Calculated properties

PBEsol gives PtNi₄ in C2/m a lattice constant a of 8.344 Å, a lattice constant b of 2.586 Å, a lattice constant c of 6.163 Å, a density of 12.46 g/cm³, a mean distance to the nearest neighbour of 2.455 Å and a β of the conventional cell of 120.5 °.
r2SCAN gives an atomically thin sheet of ZrSSe in P6₃mc (2-layer stack) a calculated smallest direct gap of 1.229 eV.
rev-vdW-DF2 predicts that an atomically thin sheet of PbNiI₄ in C2/m (1L) has a net moment of 0.3 μB/atom.
r2SCAN gives a germanium-for-silicon substitution in fluorite-type nickel disilicide (1 of 16 replaced) a lattice constant a of 5.406 Å, a mean distance from the doped site to its 4 nearest neighbours of 2.382 Å and a change in volume per atom of 1.005 %.
PBEsol gives the (001) scheelite-type lutetium orthovanadate surface in I4₁/a (film thickness 11.0 Å) an ionization energy of 7.4 eV.
r2SCAN predicts that InGa3Sb4 in P-43m has a volume of 30 Å³/atom.
PET-OMat-S (machine-learned potential) predicts that the (001) surface of Ti2NbN3 in Immm (18.2 Å film) has a surface energy of 2.4 J/m2.
HSE06 gives a sheet of BiSbI6 in R3 (1 layer) a calculated smallest direct gap of 3.077 eV.
PET-OMat-S (machine-learned potential) gives a neutral hydrogen interstitial defect in PbMg₂S₃O₁₂ in P6₃/m (relative to the pure elements, supercell of 36 atoms) a defect formation energy of 2.6 eV.
rigid-ion Morse (force field) predicts that ordered Sn₀.₂₅Ge₀.₂₅Si₀.₅O₂ in C2 has a highest zone-centre vibration of the computed cell of 1075 cm⁻¹.
PBEsol predicts that a neutral Ag vacancy (site 1 of 2) in Ag6InSn in P4/mmm (32-atom cell) has a density of states within about 0.4 eV of the Fermi level of 0.324 states/eV per atom.
MACE-MPA-0 (machine-learned potential) predicts that neutral indium on the aluminum site (site 2 of 2) in ScInAl₂O₆ in R3 (relative to the pure elements, supercell of 40 atoms) has a defect formation energy of 4.5 eV.
r2SCAN predicts that a lead-for-scandium substitution in AuScO₂ in R3̄m (1 of 7 replaced) (remark: doubtful: it includes the strain energy of another functional's geometry) has a substitution energy of 7.7 eV.
PET-OMAD-S+D3(BJ) (machine-learned potential) predicts that Sc2GaN3 in I4/mmm has a volume of 10 Å³/atom.
PBEsol predicts that zinc silicon nitride in P3m1 (remark: doubtful) has a static permittivity of 11.
PBEsol gives YTaSi2 in Pmc21 a lattice constant a of 3.784 Å, a lattice constant b of 5.300 Å, a lattice constant c of 6.947 Å, a density of 7.770 g/cm³, a mean distance to the nearest neighbour of 2.571 Å and a shortest distance between two atoms of 2.428 Å.